{"formula": "La2FeSn2", "sg": "C2/m", "xc": "DFT-r2SCAN", "mean Bader basin volume (La) [Å³]": 26.1, "mean Bader basin volume (Fe) [Å³]": 19.3, "mean Bader basin volume (Sn) [Å³]": 33.7}